Computed values

DFT (PBEsol) run on CdI2-type magnesium chloride, neutral Mg vacancy (V_{Mg}), (0001)-oriented, in-plane biaxial strain of +1%, supercell size 27 atoms finished: total magnetization of the cell = 1.999 μ_B, maximum spin magnetic moment on a single atom = 0.293 μ_B
PBE+D3(BJ) run on Zn₆SSe₅ [P3m1, #156], neutral Zn self-interstitial (Znᵢ), cell size N_atoms = 48 (remark: doubtful) finished: total magnetization of the cell = 0.000 μ_B
r2SCAN+rVV10 run on PbMnI4 [R-3m], Cl substituting for I (next to 3 Mn), 1 in 16 finished: total magnetization of the cell = 20 μ_B, maximum spin magnetic moment on a single atom = 4.569 μ_B
DFT (PBE) run on RbVCl3 [P63/mmc], S substituting for Cl, 16.7% S finished: total magnetization of the cell = 5 μ_B, maximum spin magnetic moment on a single atom = 2.217 μ_B
optB88-vdW run on indium arsenide, neutral As self-interstitial (Asᵢ), cell size N_atoms = 32 (remark: doubtful: the moment doesn't fit the electron count, so bands are partly filled on this k-mesh) finished: total magnetization of the cell = 0.853 μ_B, maximum spin magnetic moment on a single atom = 0.230 μ_B
vdW-DF-cx run on K2GeF6 [P-3], neutral F vacancy, 27-atom cell finished: total magnetization of the cell = 1 μ_B, maximum spin magnetic moment on a single atom = 0.491 μ_B
r2SCAN meta-GGA run on BaSr2Ti3O9 [P-3m1], F substituting for O (site 2 of 2), 1 in 18 (remark: doubtful) finished: total magnetization of the cell = 0.129 μ_B, maximum spin magnetic moment on a single atom = 0.044 μ_B
r2SCAN meta-GGA run on thallium(I) iodide [I4/mmm, #139], neutral Tl self-interstitial (Tlᵢ), (001)-oriented, in-plane biaxial strain of +1%, supercell size 32 atoms (remark: doubtful) finished: total magnetization of the cell = 0.245 μ_B, maximum spin magnetic moment on a single atom = 0.032 μ_B
DFT (PBE) run on YScAl2N4 [P2/m], Zn substituting for Al (site 1 of 2), 1 in 8 (remark: doubtful) finished: total magnetization of the cell = 0.000 μ_B, maximum spin magnetic moment on a single atom = 0.000 μ_B
B3LYP run on stishovite (silica), Bi-for-Si substitution (Bi_{Si}), site fraction 1/8 (remark: doubtful) finished: total magnetization of the cell = 0.000 μ_B, maximum spin magnetic moment on a single atom = 0.000 μ_B
DFT-LDA run on silicon, Bi on a lattice site (Bi_{Si}), site fraction 1/32 (remark: doubtful) finished: total magnetization of the cell = 0.000 μ_B, maximum spin magnetic moment on a single atom = 0.000 μ_B
TPSS run on α-silicon nitride [P31c, #159], neutral N vacancy (V_{N}) (site 2 of 4), cell size N_atoms = 28 finished: total magnetization of the cell = 1 μ_B, maximum spin magnetic moment on a single atom = 0.054 μ_B
DFT (PBE) run on GeSi₁₁ [P3m1, #156], As-for-Ge substitution (As_{Ge}), site fraction 1/4 (remark: doubtful: the moment doesn't fit the electron count, so bands are partly filled on this k-mesh) finished: total magnetization of the cell = 0.665 μ_B, maximum spin magnetic moment on a single atom = 0.066 μ_B
DFT (PBEsol) run on Ga₅AlN₆ (gallium aluminum nitride) [Cm, #8], neutral Ga vacancy (V_{Ga}) (site 2 of 5), cell size N_atoms = 36 (remark: doubtful) finished: total magnetization of the cell = 2.999 μ_B
HSE06 hybrid DFT run on RbLi2H3 [P-3m1], Mg substituting for Li, 1 in 8 (remark: doubtful) finished: total magnetization of the cell = 0.000 μ_B, maximum spin magnetic moment on a single atom = 0.000 μ_B
r2SCAN+D3(BJ) run on 2H-WSSe [P63mc], Cl substituting for S, 1 in 8 (remark: doubtful: the moment doesn't fit the electron count, so bands are partly filled on this k-mesh) finished: total magnetization of the cell = 0.664 μ_B, maximum spin magnetic moment on a single atom = 0.159 μ_B